1. SnCaSr in Pnma: the Wannier-Mott model (on r2SCAN's masses and permittivity) (remark: by the Wannier-Mott model) calculated exciton binding energy included in the optical gap 0.01 eV
2. ordered Mg0.75Zn0.25Se in P-43m: the Wannier-Mott model (on r2SCAN's masses and permittivity) (remark: by the Wannier-Mott model) calculated exciton binding energy included in the optical gap 0.09 eV
3. Sc2GeTe4 in P2/m: the Wannier-Mott model (on r2SCAN's masses and permittivity) (remark: by the Wannier-Mott model) calculated exciton binding energy included in the optical gap 0.01 eV
4. wurtzite-derived magnesium germanium nitride: the Wannier-Mott model (on r2SCAN's masses and permittivity) (remark: by the Wannier-Mott model) calculated exciton binding energy included in the optical gap 0.12 eV
5. TlNaO2 in R-3m: the Wannier-Mott model (on r2SCAN's masses and permittivity) (remark: by the Wannier-Mott model) calculated exciton binding energy included in the optical gap 0.14 eV
6. SnTl2O3 in Pnma: the Wannier-Mott model (on r2SCAN's masses and permittivity) (remark: by the Wannier-Mott model) calculated exciton binding energy included in the optical gap 0.10 eV
7. ordered Mg0.25Hg0.75S in I-42m: the Wannier-Mott model (on r2SCAN's masses and permittivity) (remark: by the Wannier-Mott model) calculated exciton binding energy included in the optical gap 0.02 eV
8. chalcopyrite magnesium germanium arsenide: the Wannier-Mott model (on r2SCAN's masses and permittivity) (remark: by the Wannier-Mott model) calculated exciton binding energy included in the optical gap 0.01 eV
9. ZnHgMg2S4 in Pmn21: the Wannier-Mott model (on r2SCAN's masses and permittivity) (remark: by the Wannier-Mott model) calculated exciton binding energy included in the optical gap 0.09 eV
10. olivine-type SnMg2Se4: the Wannier-Mott model (on r2SCAN's masses and permittivity) (remark: by the Wannier-Mott model) calculated exciton binding energy included in the optical gap 0.06 eV
11. Al2InN3 in Cmc21: the Wannier-Mott model (on r2SCAN's masses and permittivity) (remark: by the Wannier-Mott model) calculated exciton binding energy included in the optical gap 0.10 eV